With r2SCAN+rVV10, we obtain for a surface O atom (bonded to 2 Ta, and to Ti of the adsorbate; 2.9 Å below the adsorbate-free surface's top heavy atom) beside the adsorbed product of the step O-Ti(NMe2)3* + H2O → O-Ti(NMe2)2(OH)* + HNMe2 (earlier: Ti(NMe2)4 binds at O-H and loses NMe2 as HNMe2) on amorphous Ta2O5 with 4.7 OH groups/nm² (areal coverage of 0.79 per square nanometer) (remark: one small patch, and a learned potential made the glass; the surface is metastable, as it has a lower form; the product may have lower forms) an O-Ta bond length (min) of 2.01 Å, a maximum bond distance r_max(O–Ta) of 2.06 Å and a substrate–adsorbate bond distance d(O–Ti) of 2.04 Å.